MoSi2-type OsAl2 by r²SCAN-L => lattice constant a 3.167 Å, lattice constant c 8.279 Å [expt.: a = 3.162, c = 8.302 Å (MoSi2 type)]
PrAlO3 (R-3c) by r²SCAN+rVV10 => lattice constant a 5.339 Å, lattice constant c 12.963 Å [expt.: a = 5.334, c = 12.97 Å (rhombohedral, hexagonal cell)]
Ruddlesden–Popper Sr3Ti2O7 (I4/mmm) by HSEsol => lattice constant a 3.861 Å, lattice constant c 20.110 Å [expt.: a = 3.9, c = 20.38 Å (Sr3Ti2O7 type)]
orthorhombic SrZrO3 (Pnma) by vdW-DF3-opt2 => lattice constant a 5.837 Å, lattice constant b 8.200 Å, lattice constant c 5.785 Å [expt.: a = 4.1 Å (perovskite, on the paper's own axes)]